First-principles data

cesium aluminum oxide (Cs₃AlO₃) (P2₁/c) was studied in r²SCAN0 (remark: without LO-TO splitting), where its highest zone-center phonon equals 773 cm⁻¹.
monoclinic AlNbO4 (C2/m) was studied in r2SCAN meta-GGA (remark: without LO-TO splitting), where its highest zone-center phonon equals 935 cm⁻¹.
Within PBE0, calcium hafnium oxide (Ca₂Hf₇O₁₆) (R3̄) (remark: without LO-TO splitting) is found to have a highest zone-center phonon of 806 cm⁻¹.
barium tungsten oxide (Ba₃W₂O₉) (C2/c) was studied in HSE06 hybrid DFT (remark: without LO-TO splitting), where its highest zone-center phonon equals 904 cm⁻¹.
iron titanium oxide (Fe₇Ti₅O₁₈) (P1) was studied in r²SCAN+U (remark: without LO-TO splitting), where its highest zone-center phonon equals 707 cm⁻¹.
cadmium beryllium sulfide (Cd₄BeS₅) (I4̄) was studied in HSE06 hybrid DFT (remark: without LO-TO splitting), where its highest zone-center phonon equals 486 cm⁻¹.
gadolinium aluminum oxide (Gd₃AlO₆) (Cmc2₁) was studied in r²SCAN+rVV10 (remark: without LO-TO splitting), where its highest zone-center phonon equals 750 cm⁻¹.
Within r²SCAN+rVV10, lanthanum dysprosium indium oxide (LaDyIn₂O₆) (Pmn2₁) (remark: without LO-TO splitting) is found to have a highest zone-center phonon of 624 cm⁻¹.
Within HSE06 hybrid DFT, LiInP2O7 (P21) (remark: without LO-TO splitting) is found to have a highest zone-center phonon of 1224 cm⁻¹.
Within r²SCANh, BeHgSi₂P₄ (I4̄) (remark: without LO-TO splitting) is found to have a highest zone-center phonon of 531 cm⁻¹.
Within r²SCAN+U, magnesium tungsten oxide (Mg₃WO₆) (R3̄) (remark: without LO-TO splitting) is found to have a highest zone-center phonon of 862 cm⁻¹.
strontium iron aluminum oxide (Sr₂FeAl₃O₈) (P2₁) was studied in r²SCAN+U (remark: without LO-TO splitting), where its highest zone-center phonon equals 870 cm⁻¹.
Within HSE06 hybrid DFT, KNb3O8 (P21/c) (remark: without LO-TO splitting) is found to have a highest zone-center phonon of 946 cm⁻¹.
Within r²SCAN+U, monoclinic double perovskite Lu₂NiMnO₆ (remark: without LO-TO splitting) is found to have a highest zone-center phonon of 647 cm⁻¹.
pyrochlore dysprosium stannate was studied in r²SCAN0 (remark: without LO-TO splitting), where its highest zone-center phonon equals 788 cm⁻¹.
Within HSE06 hybrid DFT, Ba2HfTiO6 (Fm-3m) (remark: without LO-TO splitting) is found to have a highest zone-center phonon of 801 cm⁻¹.
Within r²SCAN+rVV10, Ca4MnS5 (I-4) (remark: without LO-TO splitting) is found to have a highest zone-center phonon of 285 cm⁻¹.
barium tritelluride (P4̄2₁m) was studied in r²SCANh (remark: without LO-TO splitting), where its highest zone-center phonon equals 176 cm⁻¹.
strontium phosphide (SrP) (P6̄2m) was studied in r2SCAN meta-GGA (remark: without LO-TO splitting), where its highest zone-center phonon equals 425 cm⁻¹.
Within r2SCAN meta-GGA, barium lutetium oxide (Ba₃Lu₄O₉) (R3) (remark: without LO-TO splitting) is found to have a highest zone-center phonon of 672 cm⁻¹.
Within r²SCANh, double perovskite Sr2AlTaO6 (Fm-3m) (remark: without LO-TO splitting) is found to have a highest zone-center phonon of 881 cm⁻¹.
magnesium zinc telluride (MgZn₄Te₅) (P3m1) was studied in HSE06 hybrid DFT (remark: without LO-TO splitting), where its highest zone-center phonon equals 296 cm⁻¹.
Within r²SCANh, LiNbO3-type lithium metatantalate (remark: without LO-TO splitting) is found to have a highest zone-center phonon of 932 cm⁻¹.
Within HSE06 hybrid DFT, Dy₂(SeO₄)₃ (Pbcn) (remark: without LO-TO splitting) is found to have a highest zone-center phonon of 1040 cm⁻¹.